Calculated properties

With LAK on r2SCAN geometries, we obtain for 3.0×10²¹ cm⁻³ Sn-doped SiC (polytype 4H, P63mc, C-site dopant fraction 6.25%) (charge-neutral periodic doping, hexagonal site bonded to 4 silicon atoms, cell fixed to the undoped r2SCAN lattice, dopant site symmetry 3m, no spin-orbit interaction) (remark: not checked against measurements; another form is close in energy, and other methods may prefer it; the doped cell is a semimetal) a computed mean energy of the third-lowest impurity band in the gap (above the valence band edge) of 2.11 eV, a computed bottom of the third-lowest impurity band in the gap (above the valence band edge) of 1.43 eV, a computed top of the third-lowest impurity band in the gap (above the valence band edge) of 3.20 eV, a filling of the third-lowest impurity band in the gap of 82 %, a share on Sn of the third-lowest impurity band in the gap of 34 % and a share on Sn's neighbors of the third-lowest impurity band in the gap of 24 %.